Simulation summary

According to HSE06@PBE, Na2HCl (space group R-3m) (+1% biaxial strain in the (0001) plane) has a calculated minimum vertical band gap of 5.120 eV.
Measurements on C (diamond, Fd-3m) find a smallest direct gap of 7.02 eV (single crystal, 295 K, type IIb, optical). At the DFT (PBEsol) level, lonsdaleite (C) (space group P6₃/mmc) shows a calculated minimum vertical band gap of 4.914 eV.